Calculated properties

According to r2SCAN, orthorhombic Li2CdGeSe2Te2 in Aem2 has a volume of 28.2 Å³/atom.